Task: estimate the optB88-vdW result for PtTi3 (space group Pm-3n).
Answer: near-Fermi-level density of states (DOS, window half-width ≈ 0.2 eV) 1.303 states/eV per atom

Task: estimate the rSCAN result for Mg2Cd3AuCu2 (space group C222).
Answer: near-Fermi-level density of states (DOS, window half-width ≈ 0.2 eV) 0.226 states/eV per atom

Q: What does r2SCAN meta-GGA give for PdIrCo2 (space group P2_1/m)?
A: The near-Fermi-level density of states (DOS, window half-width ≈ 0.2 eV) is 0.797 states/eV per atom, the degree of spin polarisation around E_F is -47.52 % and the maximum spin magnetic moment on a single atom is 2.156 Bohr magnetons.

Task: estimate the DFT-LDA result for Pd6MnNb (space group P4/mmm) (under 10 GPa).
Answer: near-Fermi-level density of states (DOS, window half-width ≈ 0.2 eV) 0.324 states/eV per atom, degree of spin polarisation around E_F 36.31 % and maximum spin magnetic moment on a single atom 3.823 Bohr magnetons

Q: What does r2SCAN+rVV10 give for NiBa4 (space group Pm-3m)?
A: The near-Fermi-level density of states (DOS, window half-width ≈ 0.2 eV) is 0.786 states/eV per atom.

Q: What does r2SCAN meta-GGA give for Ti3Si (space group Fm-3m)?
A: The near-Fermi-level density of states (DOS, window half-width ≈ 0.2 eV) is 0.518 states/eV per atom, the ⟨v_F⟩ is 2.904 10⁵ m/s, the degree of spin polarisation around E_F is -25.20 % and the maximum spin magnetic moment on a single atom is 1.297 Bohr magnetons.

Q: What does vdW-DF3-opt2 give for CoGeOS (space group P4/nmm)?
A: The near-Fermi-level density of states (DOS, window half-width ≈ 0.2 eV) is 0.473 states/eV per atom.

Q: What does r2SCAN meta-GGA give for Cu2Co2Ti3 (space group I4/mmm) (under 3 GPa) (remark: doubtful: two programs disagree under PBEsol)?
A: The near-Fermi-level density of states (DOS, window half-width ≈ 0.2 eV) is 0.682 states/eV per atom.

Q: What does r2SCAN meta-GGA give for CoWTi4 (space group Cmmm)?
A: The near-Fermi-level density of states (DOS, window half-width ≈ 0.2 eV) is 1.430 states/eV per atom, the VRH shear modulus G is 48.29 GPa, the VRH Young's modulus is 130.8 GPa, the Hill-averaged Poisson ratio is 0.354, the polycrystalline longitudinal elastic wave velocity v_l is 5.223 km s⁻¹ and the S-wave velocity of the polycrystalline material is 2.480 km s⁻¹.

Task: estimate the GGA-PBEsol result for TiZrGeSi3 (space group C2) (+3.6% uniaxial deformation along [001], cell otherwise fixed).
Answer: near-Fermi-level density of states (DOS, window half-width ≈ 0.2 eV) 0.379 states/eV per atom, strain energy 18.50 meV/atom and σ_uniaxial (tensile > 0) 10.61 GPa

Task: estimate the BEEF-vdW result for TaRuCoPt (space group Pmmm).
Answer: near-Fermi-level density of states (DOS, window half-width ≈ 0.2 eV) 0.727 states/eV per atom and ⟨v_F⟩ 3.569 10⁵ m/s

Q: What does r2SCAN+D3(BJ) give for ScMg2As2 (space group P-3m1) (-3% biaxial strain parallel to (10-10))?
A: The near-Fermi-level density of states (DOS, window half-width ≈ 0.2 eV) is 0.429 states/eV per atom, the strain energy is 15.14 meV/atom and the ⟨σ_∥⟩ (tension positive) is -4.048 GPa.

Q: What does r2SCAN meta-GGA give for Bi3In4Sb (space group I4mm) (remark: doubtful: it relaxed to a cell whose proportions differ from the given one's by over 8%)?
A: The near-Fermi-level density of states (DOS, window half-width ≈ 0.2 eV) is 0.263 states/eV per atom.

Task: estimate the HSEsol result for GaInAsSb (space group Pmmn) (cell parameters taken from InAlAsSb) (remark: doubtful).
Answer: near-Fermi-level density of states (DOS, window half-width ≈ 0.2 eV) 0.304 states/eV per atom

Task: estimate the DFT-LDA result for BiSnAu (space group I4mm).
Answer: near-Fermi-level density of states (DOS, window half-width ≈ 0.2 eV) 0.397 states/eV per atom and ⟨v_F⟩ 8.929 10⁵ m/s

Task: estimate the BLYP result for LaOs2Cd2C (space group P4/mmm).
Answer: near-Fermi-level density of states (DOS, window half-width ≈ 0.2 eV) 0.650 states/eV per atom